First-principles data

According to SevenNet-l3i5 (machine-learned potential), GaAlIn3P5 (Pm, no. 6) has a mixing energy relative to In3Al2P5 and In3Ga2P5 in the R3m structure of -1.352 meV per atom.
According to PBE0-1/3, Ga3AlIn6P10 (Pm, no. 6) (remark: doubtful: it includes the strain energy of another functional's geometry) has a mixing energy relative to In3Al2P5 and In3Ga2P5 in the R3m structure of 0.157 meV per atom.